compound & functional & net Bader charge on the adsorbate [e] & work function change on adsorption (one adsorbate per 1.02 nm²) [eV] & highest harmonic wavenumber of the adsorbate [cm-1] \\
\hline
adsorbed Ru(CH$_{3}$) on Ru(0001) & rev-vdW-DF2 & -0.02 & -0.26 & 3005 \\